DFT results

formula & symmetry & functional & result \\
\hline
ScNiRhGe$_3$ & I4/mmm, no. 139 & r²SCAN & interband ε2 (3 eV) 15; interband ε2 (5 eV) 9.5 \\
CaGa$_6$Al$_2$ & Immm, no. 71 & r²SCAN & interband ε2 (0.5 eV) 52; interband ε2 (0.75 eV) 51; interband ε2 (1 eV) 58; interband ε2 (1.25 eV) 50; interband ε2 (1.5 eV) 46; interband ε2 (2 eV) 40 \\
Ba$_2$In$_2$Sn$_3$ & C2/m, no. 12 & r²SCAN & interband ε2 (0.5 eV) 51; interband ε2 (0.75 eV) 44; interband ε2 (1 eV) 33; interband ε2 (1.25 eV) 29; interband ε2 (1.5 eV) 29; interband ε2 (2 eV) 21 \\
cubic BaVO$_3$ & - & r2SCAN+U & interband ε2 (0.5 eV) 0.50; interband ε2 (0.75 eV) 0.10; interband ε2 (1 eV) 0.03; interband ε2 (1.25 eV) 0.01; interband ε2 (1.5 eV) 0.04; interband ε2 (2 eV) 0.17 \\
Ta5GaGe2 & I4/mcm & r²SCAN & interband ε2 (3 eV) 15; interband ε2 (5 eV) 12 \\
LaCu6Al5 & Fddd & r²SCAN & interband ε2 (0.5 eV) 57; interband ε2 (0.75 eV) 47; interband ε2 (1 eV) 45; interband ε2 (1.25 eV) 40; interband ε2 (1.5 eV) 34; interband ε2 (2 eV) 28 \\
Ac$_2$Ni$_2$In & Cmmm, no. 65 & r²SCAN & interband ε2 (0.5 eV) 67; interband ε2 (0.75 eV) 53; interband ε2 (1 eV) 33; interband ε2 (1.25 eV) 27; interband ε2 (1.5 eV) 26; interband ε2 (2 eV) 20 \\
Ca$_4$Cu$_3$Ge & Pmm2, no. 25 & r²SCAN & interband ε2 (0.5 eV) 60; interband ε2 (0.75 eV) 38; interband ε2 (1 eV) 22; interband ε2 (1.25 eV) 16; interband ε2 (1.5 eV) 16; interband ε2 (2 eV) 10 \\
Sc$_2$InTe$_4$ & Cmcm, no. 63 & r2SCAN+rVV10 & interband ε2 (0.5 eV) 1.4; interband ε2 (0.75 eV) 3.4; interband ε2 (1 eV) 6.8; interband ε2 (1.25 eV) 8.0; interband ε2 (1.5 eV) 12; interband ε2 (2 eV) 12 \\
HfAgAuZn & F$\bar{4}$3m, no. 216 & r²SCAN & interband ε2 (3 eV) 11; interband ε2 (5 eV) 11 \\
Mg$_{14}$ZnSn & Amm2, no. 38 & r²SCAN & interband ε2 (3 eV) 3.4; interband ε2 (5 eV) 0.69 \\
Ca$_2$MgZn$_2$ & Cmmm, no. 65 & r²SCAN & interband ε2 (3 eV) 4.8; interband ε2 (5 eV) 2.8 \\
Ti$_4$AuSi$_4$ & C2/m, no. 12 & r²SCAN & interband ε2 (3 eV) 13; interband ε2 (5 eV) 12 \\
Sc$_5$Pd$_2$Al$_4$ & Pbam, no. 55 & r²SCAN & interband ε2 (0.5 eV) 63; interband ε2 (0.75 eV) 38; interband ε2 (1 eV) 36; interband ε2 (1.25 eV) 27; interband ε2 (1.5 eV) 25; interband ε2 (2 eV) 21 \\
Y$_2$CuSn$_6$ & Cmmm, no. 65 & r²SCAN & interband ε2 (3 eV) 15; interband ε2 (5 eV) 6.8 \\
Y$_3$MgAgAu$_2$In$_2$ & Amm2, no. 38 & r²SCAN & interband ε2 (0.5 eV) 23; interband ε2 (0.75 eV) 28; interband ε2 (1 eV) 35; interband ε2 (1.25 eV) 36; interband ε2 (1.5 eV) 27; interband ε2 (2 eV) 18 \\